DFT results

According to PBEsol+DMFT, FeCoB2 [Pmc21] has a max. long-lived d moment (PM state) of 0.628 Bohr magnetons, a max. instantaneous d moment of 1.788 Bohr magnetons and a QP mass enhancement of 1.719. At the PBEsol+DMFT level, Mg2Rh [C2/m] shows a max. long-lived d moment (PM state) of 0.008 Bohr magnetons, a max. instantaneous d moment of 0.928 Bohr magnetons and a QP mass enhancement of 1.040.